Calculated properties

crystal  case  functional  remark  result
gaseous BH3(CO)  name: carbonyltrihydridoboron  binary-encounter-Bethe (BEB) theory on G0W0 levels//ωB97X-D3(BJ)  this method missed its lab check  maximum total electron ionization cross section σ$_{max}$ 6.00 Å²
gaseous BH2(NHMe)  name: (methylamino)borane  binary-encounter-Bethe (BEB) theory on Hartree-Fock orbitals with an ωB97M-V threshold  this method missed its lab check  maximum total electron ionization cross section σ$_{max}$ 7.56 Å²
gaseous BMe(OH)2  name: dihydroxy(methyl)borane  binary-encounter-Bethe (BEB) theory on G0W0 levels//ωB97X-D3(BJ)  this method missed its lab check  maximum total electron ionization cross section σ$_{max}$ 8.65 Å²
gaseous Ir(hfac)(C2H4)2  name: bis(ethylene)(hexafluoroacetylacetonato)iridium  binary-encounter-Bethe (BEB) theory on G0W0 levels//ωB97X-D3(BJ)  not checked against measurements  maximum total electron ionization cross section σ$_{max}$ 36.6 Å²; electron energy at the ionization cross section maximum 88 eV
gaseous SbH2(OEt)  name: ethoxodihydridoantimony  binary-encounter-Bethe (BEB) theory on G0W0 levels//ωB97X-D3(BJ)  this method missed its lab check  maximum total electron ionization cross section σ$_{max}$ 13.1 Å²
gaseous SeO2  name: selenium dioxide  binary-encounter-Bethe (BEB) theory on G0W0 levels//ωB97X-D3(BJ)  this method missed its lab check  maximum total electron ionization cross section σ$_{max}$ 6.44 Å²
gaseous GaCl(NH2)  name: amidochlorogallium  binary-encounter-Bethe (BEB) theory on G0W0 levels//ωB97X-D3(BJ)  this method missed its lab check  maximum total electron ionization cross section σ$_{max}$ 9.35 Å²
gaseous Ru(CO)3  name: tricarbonylruthenium  binary-encounter-Bethe (BEB) theory on G0W0 levels//ωB97X-D3(BJ)  not checked against measurements  maximum total electron ionization cross section σ$_{max}$ 15.7 Å²; electron energy at the ionization cross section maximum 84 eV
gaseous GaMe2(NEt2)  name: (diethylamido)dimethylgallium  binary-encounter-Bethe (BEB) theory on G0W0 levels//ωB97X-D3(BJ)  this method missed its lab check  maximum total electron ionization cross section σ$_{max}$ 24.3 Å²
gaseous ClOF  name: fluorooxochlorine  binary-encounter-Bethe (BEB) theory on Hartree-Fock orbitals with an ωB97M-V threshold  this method missed its lab check  maximum total electron ionization cross section σ$_{max}$ 5.06 Å²
gaseous TiCp(OMe)  name: (cyclopentadienyl)(methoxo)titanium  binary-encounter-Bethe (BEB) theory on G0W0 levels//ωB97X-D3(BJ)  not checked against measurements  maximum total electron ionization cross section σ$_{max}$ 21.7 Å²; electron energy at the ionization cross section maximum 74 eV
gaseous GePhCl3  name: trichloro(phenyl)germane  binary-encounter-Bethe (BEB) theory on Hartree-Fock orbitals with an ωB97M-V threshold  this method missed its lab check  maximum total electron ionization cross section σ$_{max}$ 23.3 Å²
gaseous Cu(acac)(thf)  name: (acetylacetonato)(tetrahydrofuran)copper  binary-encounter-Bethe (BEB) theory on Hartree-Fock orbitals with an ωB97M-V threshold  not checked against measurements; its ionization threshold is unsure  maximum total electron ionization cross section σ$_{max}$ 28.1 Å²; electron energy at the ionization cross section maximum 88 eV
gaseous SiMe4  name: tetramethylsilane  binary-encounter-Bethe (BEB) theory on Hartree-Fock orbitals with an ωB97M-V threshold  this method missed its lab check  maximum total electron ionization cross section σ$_{max}$ 15.5 Å²
gaseous GaMe  name: methylgallium  binary-encounter-Bethe (BEB) theory on G0W0 levels//ωB97X-D3(BJ)  this method missed its lab check  maximum total electron ionization cross section σ$_{max}$ 7.17 Å²
gaseous Sn(CH2Ph)Cl3  name: (benzyl)trichlorotin  binary-encounter-Bethe (BEB) theory on G0W0 levels//ωB97X-D3(BJ)  this method missed its lab check  maximum total electron ionization cross section σ$_{max}$ 30.1 Å²